* crystalline InGaZnO4 (R3m) at a substitutional P doping level of 1.4×10²¹/cm³ (In-site fraction 11.1%), crystalline, Ga and Zn in distinct layers, ordered neutral dopants, lattice constants fixed at pristine r2SCAN values, dopant site symmetry m, SOC neglected: r2SCAN (remark: not checked against measurements; another form is close in energy, and other methods may prefer it) calculated gap between occupied and unoccupied bands of the doped supercell at the sampled k-points 0.963 eV
* rutile GeO2 (P42/mnm) with Ti at 6.25% of the Ge positions and a dopant density of 2.2 × 10²¹ /cm³, periodic dopants in charge state q = 0, undoped lattice parameters from r2SCAN, w/o SOC: r2SCAN (remark: not checked against measurements; other states lie between the host-like edges) calculated gap between occupied and unoccupied bands of the doped supercell at the sampled k-points 2.614 eV